Calculated properties

According to PET-OMat-S (machine-learned potential), a neutral Br vacancy (V_Br) (site 2 of 2) in Cs₄HClBr₂ [P2/m] (32-site supercell, all Δμ = 0 relative to the elemental phases) has a formation energy of 3.80 eV. At the PBEsol level, a neutral O vacancy (V_O) (next to 1 Ir) in IrIn₂O₆ (iridium indium oxide) [Pnnm] (36-site supercell, all Δμ = 0 relative to the elemental phases) shows a formation energy of 1.96 eV. At the PBEsol level, a neutral As-on-In antisite defect (As_In) in ordered In₀.₂₅Ga₀.₇₅As [Pmm2] (32-site supercell, all Δμ = 0 relative to the elemental phases) shows a formation energy of 1.61 eV. At the HSE06+D3(BJ) level, a neutral Te vacancy (V_Te) (site 1 of 3) in Ga₈Te₃Se₄S [Pm] (32-site supercell, all Δμ = 0 relative to the elemental phases) (remark: doubtful: it includes the strain energy of another functional's geometry) shows a formation energy of 2.87 eV. At the PET-MAD-S 1.6 (machine-learned potential) level, a neutral Sc-on-Pt antisite defect (Sc_Pt) in intermetallic ScPt₂Zn [P6₃/mmc] (32-site supercell, all Δμ = 0 relative to the elemental phases) shows a formation energy of 0.69 eV. At the PET-OMAD-S (machine-learned potential) level, a neutral C interstitial in Ba6RhSb2 [P31m] (27-atom cell, from the pure elements) shows a formation energy of 0.76 eV. At the HSE06 level, a neutral Fe vacancy (V_Fe) (site 1 of 3) in intermetallic LaY₂Fe₉ [R-3m] (36-site supercell, all Δμ = 0 relative to the elemental phases) (remark: doubtful: it includes the strain energy of another functional's geometry) shows a formation energy of 1.64 eV. According to r2SCAN, a neutral K vacancy (V_K) in RbKAlF₅ (rubidium potassium aluminum fluoride) [Pmmm] (32-site supercell, all Δμ = 0 relative to the elemental phases) has a formation energy of 7.33 eV. At the vdW-DF level, a neutral Al-on-In antisite defect (Al_In) in ordered ZrIn₀.₅Al₀.₅ [P4/mmm] (32-site supercell, all Δμ = 0 relative to the elemental phases) (remark: doubtful: it includes the strain energy of another functional's geometry) shows a formation energy of -0.42 eV. According to SevenNet-0 (machine-learned potential), neutral O at an interstitial site (Oᵢ) in HfTa₃C₄ (hafnium tantalum carbide) [Cmmm] (32-site supercell, all Δμ = 0 relative to the elemental phases) has a formation energy of 0.20 eV. According to AM05, a neutral As-on-Sb antisite (next to 4 In) in In5Al2As4Sb3 [Cm] (28-atom cell, from the pure elements) (remark: doubtful: it includes the strain energy of another functional's geometry) has a formation energy of -0.32 eV. According to HSE06, a neutral Ni vacancy (V_Ni) in intermetallic Ir₂Ni [Pnma] (Ir-rich case, periodic cell with 24 atoms) (remark: doubtful: it includes the strain energy of another functional's geometry) has a formation energy of 2.20 eV. At the r2SCAN level, a neutral Te self-interstitial (Teᵢ) in ordered Cd₀.₂Hg₀.₈Te [I-4] (30-site supercell, all Δμ = 0 relative to the elemental phases) shows a formation energy of 1.44 eV. According to r2SCAN, a neutral Al-on-Y antisite defect (Al_Y) in intermetallic YPdGa₂Al₄ [P4/mmm] (32-site supercell, all Δμ = 0 relative to the elemental phases) has a formation energy of 4.04 eV. According to r2SCAN, a neutral Ni vacancy (V_Ni) (next to 2 Co, 4 Ni and 6 Pt) in intermetallic CoPt₄Ni₃ [C2/m] (24-site supercell, all Δμ = 0 relative to the elemental phases) has a formation energy of 1.11 eV. At the r2SCAN+SOC level, neutral N at an interstitial site (Nᵢ) in intermetallic YPdAl₅ [P4/mmm] (28-site supercell, all Δμ = 0 relative to the elemental phases) shows a formation energy of -0.94 eV.